Computed values

Q: What does PBE give for Sr2HfSnO6 [C2/m] (at 3 GPa)?
A: The mean atomic volume is 13.6 Å3/atom.